compound & space group & case & theory & remark & ¹⁷O principal hyperfine coupling constant (smallest in magnitude) [MHz] & principal component of A(¹⁷O) with the second-largest magnitude [MHz] & ¹⁷O HFC principal value A$_{ii}$ (greatest in magnitude) [MHz] & core-polarisation term of the isotropic ¹⁷O HFCC [MHz] \\
\hline
monoclinic zirconium dioxide & P2$_1$/c, No. 14 & hydrogen–scandium complex (H$_\text{i}$–Sc$_\text{Zr}$), charge +1, spin 1/2, about C1 symmetry, nucleus: O with 1 H at 1.85 Å, 2 Zr at 2.07 to 2.20 Å and 1 Sc at 2.11 Å, 2.68 Å from the atom with the most spin & HSE06 & a lower, rearranged state exists & -2.24 & -2.75 & -40.3 & 10.7 \\
magnesia (MgO) & - & nitrogen–gallium complex (NO–GaMg), charge -1, spin 1/2, about C4v symmetry, nucleus: O with 5 Mg at 2.02 to 2.11 Å and 1 Ga at 2.22 Å, 2.22 Å from the atom with the most spin, mean of 4 alike & HSE06 & this charge is never the stable one & -93.2 & -93.4 & -120 & 5.30 \\
alpha-Al2O3 & R-3c & Ge on Al's site next to La on Al's site, charge +2, spin 1/2, about C1 symmetry, nucleus: O with 4 Al at 1.84 to 1.98 Å, 2.74 Å from the atom with the most spin & HSE06 & - & 0.67 & 0.70 & -13.8 & 3.82 \\
tetragonal STO & I4/mcm, No. 140 & substitutional manganese on the titanium site (MnTi), charge 0, spin 3/2, about C1 symmetry, nucleus: O with 1 Ti at 1.91 Å, 1 Mn at 1.96 Å and 3 Sr at 2.68 to 2.77 Å, 1.96 Å from the atom with the most spin & HSE06 & some of the distortion may be the host's own; its structure isn't quite that of the measured centre & -0.99 & -1.11 & 4.37 & -0.17 \\
tetragonal germania & - & nitrogen–arsenic complex (NO–AsGe), charge +1, spin 1/2, about Cs symmetry, nucleus: O with 1 As at 1.85 Å and 2 Ge at 1.94 Å, 2.43 Å from the atom with the most spin & HSE06 & - & 1.96 & 5.77 & 7.16 & 0.12 \\
indium(III) phosphide (InP) & - & hydrogen–oxygen complex (H$_\text{i}$–O$_\text{P}$), charge +1, spin 1/2, about C3v symmetry, nucleus: O with 1 H at 0.99 Å and 3 In at 2.39 to 2.41 Å, part of the defect, 0.99 Å from the atom with the most spin & HSE06 & this charge is never the stable one & -114 & -114 & -142 & 4.21 \\
HfO2 & Pca21 & Y on Hf's site next to Zr on Hf's site, charge 0, spin 1/2, about C1 symmetry, nucleus: O with 3 Hf at 2.13 to 2.25 Å and 1 O at 2.35 Å, with the most spin & HSE06 & the electron may be partly the host's own & 38.2 & 39.5 & -239 & 79.4 \\
A-lanthana & - & substitutional antimony on the lanthanum site (SbLa), charge +1, spin 1/2, about C3v symmetry, nucleus: O with 5 La at 2.44 to 2.82 Å, 3.21 Å from the atom with the most spin, mean of 3 alike & HSE06 & this charge is never the stable one & -3.72 & -3.85 & -15.6 & 3.23 \\
rutile titania & P4$_2$/mnm, No. 136 & substitutional ruthenium on the titanium site (RuTi), charge +3, spin 1/2, about Cs symmetry, nucleus: O with 3 Ti at 1.84 to 2.01 Å, 4.6 Å from the atom with the most spin, mean of 4 alike & HSE06 & - & -0.29 & -0.35 & -2.01 & 0.34 \\
beta-gallium(III) oxide & - & lithium–carbon complex (LiGa–CO), charge +1, spin 1/2, on the Ga site with 6 O at a mean 2.00 Å and the O site with 4 Ga at a mean 2.01 Å, about Cs symmetry, nucleus: O with 1 C at 1.39 Å and 1 Ga at 1.90 Å, 1.39 Å from the atom with the most spin, mean of 2 alike & HSE06 & this charge is never the stable one & -6.17 & -8.40 & -55.5 & 11.3 \\
cubic yttria & Ia$\bar{3}$, No. 206 & silicon–silicon complex (SiY–SiY), charge +1, spin 1/2, on the Y site with 6 O at a mean 2.28 Å and the Y site with 6 O at a mean 2.28 Å, about C1 symmetry, nucleus: O with 1 Si at 1.66 Å and 3 Y at 2.56 to 2.81 Å, 2.56 Å from the atom with the most spin & HSE06 & this charge is never the stable one & -29.7 & -30.2 & -34.2 & 0.27 \\
α-quartz SiO2 & P3221 & Ga on Si's site next to interstitial Cu, charge +1, spin 1/2, about C1 symmetry, nucleus: O with 1 Si at 1.64 Å, 1 Cu at 1.85 Å and 1 Ga at 1.91 Å, 1.85 Å from the atom with the most spin & HSE06 & - & -19.4 & -19.6 & -60.8 & 10.1 \\
rutile stannic oxide & P4$_2$/mnm, No. 136 & substitutional mercury on the tin site (HgSn), charge +1, spin 1/2, about C2h symmetry, nucleus: O with 1 Hg at 2.04 Å and 2 Sn at 2.11 Å, 3.01 Å from the atom with the most spin, mean of 2 alike & HSE06 & - & -2.31 & -2.80 & -20.4 & 4.67 \\
zircon (ZrSiO$_4$) & - & hydrogen–fluorine complex (H$_\text{i}$–F$_\text{O}$), charge -1, spin 1/2, about C1 symmetry, nucleus: O with 1 Si at 1.61 Å and 2 Zr at 2.20 to 2.23 Å, 2.23 Å from the atom with the most spin & HSE06 & - & 0.22 & 5.41 & 5.84 & 0.67 \\
HfSiO4 & I41/amd & Al on Si's site next to Si on Hf's site, charge -2, spin 1/2, about C1 symmetry, nucleus: O with 2 Si at 1.65 to 1.77 Å and 1 Hf at 2.25 Å, 1.77 Å from the atom with the most spin & HSE06 & - & -11.3 & -11.5 & -29.0 & 4.21 \\
bixbyite indium(III) oxide & - & titanium–nitrogen complex (TiIn–NO), charge +1, spin 1/2, on the In site with 6 O at a mean 2.19 Å, about C1 symmetry, nucleus: O with 3 In at 2.12 to 2.25 Å and 1 Ti at 2.14 Å, 2.58 Å from the atom with the most spin & HSE06 & this charge is never the stable one & -16.6 & -16.7 & -64.5 & 13.6 \\